With LAK on r2SCAN geometries, we obtain for an O atom (bonded to 4 Zn; 3.37 Å from the defect) at an O vacancy holding one H (charge -1; as H on metal; the missing O was bonded to 4 Zn; nearest metals Zn at 1.6 Å, Zn at 1.8 Å, Zn at 1.9 Å, Zn at 2.1 Å and Zn at 2.9 Å) in amorphous GaZnO_x (Ga/Zn = 1/2) (remark: such values missed their lab check; a learned potential made the glass; it may ionize in a larger cell; metals trap two of the electrons, and in HSE06 such forms are almost never as stable as charge +1) a quadrupole coupling C_Q of ¹⁷O of -2.44 MHz.